First-principles data

polar orthorhombic (Pca21) HfO2 with La on 6.25% of the cation sites and V on 6.25% of the cation sites, zero stress, single Hf28La2V2O64 SQS, single domain, axis 1 ∥ long axis, axis 3 ∥ P (fluorite reference) by PBEsol (remark: not checked against measurements) => C11 298 GPa, C22 347 GPa, C33 360 GPa, C23 125 GPa, C13 99 GPa, C12 116 GPa
La- and H-doped o-Hf0.5Zr0.5O2 (Pca2₁), La on 6.25% of cation sites and H on 3.12% of anion sites, zero stress, single Hf15Zr15La2O62H2 SQS, single domain, axis 1 ∥ long axis, axis 3 ∥ P (fluorite reference) by r2SCAN+rVV10 (remark: not checked against measurements) => C11 361 GPa, C22 373 GPa, C33 363 GPa, C23 126 GPa, C13 109 GPa, C12 144 GPa
polar orthorhombic (Pca21) HfO2 with Si on 3.12% of the cation sites and Ce on 3.12% of the cation sites, zero stress, single Hf30SiCeO64 SQS, single domain, axis 1 ∥ long axis, axis 3 ∥ P (fluorite reference) by r²SCAN (remark: not checked against measurements) => C11 317 GPa, C22 390 GPa, C33 396 GPa, C23 132 GPa, C13 94 GPa, C12 118 GPa
wurtzite AlN with Sr on 12.5% of the cation sites and Hf on 12.5% of the cation sites, stress-free, one quasi-random Al36Sr6Hf6N48 cell, single domain by PBEsol (remark: not checked against measurements) => C11 264 GPa, C12 123 GPa, C13 106 GPa, C33 242 GPa, C44 76 GPa
polar orthorhombic (Pca21) ZrO2 with Ge on 6.25% of the cation sites and Sn on 6.25% of the cation sites, stress-free, one quasi-random Zr28Ge2Sn2O64 cell, single domain, axis 1 the long one and 3 along the polarization as counted from fluorite by r²SCAN (remark: not checked against measurements; the polar phase is strongly distorted) => C11 220 GPa, C22 361 GPa, C33 362 GPa, C23 127 GPa, C13 56 GPa, C12 93 GPa
polar orthorhombic (Pca21) HfO2 with Sr on 6.25% of the cation sites and Nb on 12.5% of the cation sites, zero stress, single Hf26Nb4Sr2O64 SQS, single domain, axis 1 ∥ long axis, axis 3 ∥ P (fluorite reference) by LDA (remark: not checked against measurements) => C11 372 GPa, C22 385 GPa, C33 392 GPa, C23 138 GPa, C13 127 GPa, C12 152 GPa
polar orthorhombic HfO2 (space group 29) with cation-site Lu at 6.25% and compensating O vacancies on 1.56% of the O sublattice, (111) thin film under 0% epitaxial strain, equal biaxial, one Hf30Lu2O63 SQS supercell, single-domain, Cartesian 1 along the longest lattice vector of the polar cell, 3 along +P with fluorite as the zero of polarization by PBEsol (remark: not checked against measurements) => C11 375 GPa, C22 383 GPa, C33 383 GPa, C23 129 GPa, C13 118 GPa, C12 150 GPa
polar orthorhombic (Pca21) ZrO2 with Y on 6.25% of the cation sites and V on 6.25% of the cation sites, stress-free, one quasi-random Zr28Y2V2O64 cell, single domain, axis 1 the long one and 3 along the polarization as counted from fluorite by r2SCAN+rVV10 (remark: not checked against measurements) => C11 281 GPa, C22 334 GPa, C33 367 GPa, C23 114 GPa, C13 92 GPa, C12 104 GPa
Mg-doped wurtzite ZnS with Mg on 50% of cation sites, fully relaxed, single Zn24Mg24S48 SQS, single domain by HSE06 (remark: not checked against measurements) => C11 103 GPa, C12 52 GPa, C13 44 GPa, C33 111 GPa, C44 23 GPa
Mn-doped wurtzite ZnO with Mn on 4.17% of cation sites, fully relaxed, single Zn46Mn2O48 SQS, single domain by HSE06 (remark: not checked against measurements) => C11 210 GPa, C12 120 GPa, C13 105 GPa, C33 216 GPa, C44 42 GPa
wurtzite GaN alloyed with Sr and Ti at 25% and 25% of the cation sites, respectively, fully relaxed, single Ga24Sr12Ti12N48 SQS, single domain by PBEsol (remark: not checked against measurements) => C11 201 GPa, C12 113 GPa, C13 95 GPa, C33 187 GPa, C44 54 GPa
Ta- and N-doped o-Hf0.5Zr0.5O2 (Pca2₁), Ta on 12.5% of cation sites and N on 6.25% of anion sites, zero stress, single Hf14Zr14Ta4O60N4 SQS, single domain, axis 1 ∥ long axis, axis 3 ∥ P (fluorite reference) by HSE06 (remark: not checked against measurements) => C11 368 GPa, C22 423 GPa, C33 421 GPa, C23 138 GPa, C13 104 GPa, C12 136 GPa